Calculations on the surface step N2H4* + F* → NH2NH* + HF* on an Mo(321) slab carrying 10.8 preadsorbed F atoms per nm² (1.11 nm² cell) with harmonic transition-state theory on RPBE//rev-vdW-DF2 (remark: the layer rearranges into a higher form than its reference, and a lower one may exist) yield a base-10 logarithm of the per-site forward rate constant in s⁻¹ at 200 °C and unit coverages of 3.3, a base-10 logarithm of the per-site forward rate constant in s⁻¹ at 300 °C and unit coverages of 4.9 and a base-10 logarithm of the per-site forward rate constant in s⁻¹ at 400 °C and unit coverages of 6.0.

Calculations on *CH3C(C)OH → *CH2C(C)OH + *H over Ir(100) with harmonic transition-state theory on rev-vdW-DF2 (remark: this method missed its lab check on barriers) yield a log10 of the forward rate coefficient in s⁻¹ at 200 °C of 3.1, a log10 of the forward rate coefficient in s⁻¹ at 300 °C of 4.6, a log10 of the forward rate coefficient in s⁻¹ at 400 °C of 5.7 and a log10 k_b (s⁻¹ per site, unit coverages) at 300 °C of 5.0.

With harmonic transition-state theory on rev-vdW-DF2, we obtain for the reaction RuO(PhEt)* → RuO* + PhEt* on Ru(10-11) (PhEt: ethylbenzene) (remark: this method missed its lab check on barriers; an adsorbate's ring lies on the surface, and has nearly left its metal) a log10 of the forward rate coefficient in s⁻¹ at 200 °C of 9.8, a log10 of the forward rate coefficient in s⁻¹ at 300 °C of 10.3 and a log10 of the forward rate coefficient in s⁻¹ at 400 °C of 10.7.

Calculations on RhCl(PF3)2* → RhCl(PF3)* + PF3* on Rh(100) with harmonic transition-state theory on optB88-vdW//rev-vdW-DF2 (remark: the same calculation in rev-vdW-DF2 missed its lab check on barriers; a bond is so stretched that an adsorbate may be little more than its pieces; it probably has a faster way to split) yield a log10 of the forward rate coefficient in s⁻¹ at 200 °C of 11.4, a log10 of the forward rate coefficient in s⁻¹ at 300 °C of 11.5 and a log10 of the forward rate coefficient in s⁻¹ at 400 °C of 11.6.